First-principles data

Compound; Symmetry; Case; Method; Ionization potential (IP) [eV]
KLi2AsBr6; R-3; (11-20) surface, 6.7 Å film; HSE06 hybrid DFT; 7.47